Computed values

LDA run on H2InCl5 (space group P1, no. 1) finished: mean electron effective mass = 0.86 m_e
rVV10 run on C4Te6 (space group P21/c, no. 14) finished: mean electron effective mass = 0.57 m_e
PBEsol run on SnGeSc4S8 (space group R3m, no. 160) finished: mean electron effective mass = 0.81 m_e
rVV10 run on C4H10F4SiS2 (space group P21/c, no. 14), in the unit cell of C4H10F4GeS2 (remark: doubtful: the cell isn't fully relaxed) finished: mean electron effective mass = 1.41 m_e
LDA run on SiCl4 (space group I-43m), at 0.5 GPa finished: mean electron effective mass = 3.08 m_e
WC run on LaLiCdAs2 (space group P3m1, no. 156), -0.75% equibiaxial strain in (0001) finished: mean electron effective mass = 0.40 m_e
GLLB-SC run on Rb2CaSe2O8 (space group R-3m), -0.75% biaxial strain in the (0001) plane finished: mean electron effective mass = 0.62 m_e
r2SCAN+D3(BJ) run on C4Se6 (space group P21/c) (remark: doubtful: it relaxed to a cell whose proportions differ from the given one's by over 8%) finished: mean electron effective mass = 1.31 m_e
r2SCAN run on Ba2Y2O5 (space group P4/mmm, no. 123) finished: mean electron effective mass = 0.71 m_e
LDA+U run on C4Cl3CoO4Sn (space group R3, no. 146) finished: mean electron effective mass = 3.89 m_e
r2SCAN run on Cu4ScInAl2S4Se4 (space group C2, no. 5), -2% equibiaxial strain in (100) finished: mean electron effective mass = 0.23 m_e
PBEsol run on strontium aluminum niobate (space group Fm-3m, no. 225), +2.25% biaxial strain parallel to (111), zero out-of-plane strain (remark: doubtful: the result may have an error that comes from the set-up or the analysis) finished: mean electron effective mass = 0.91 m_e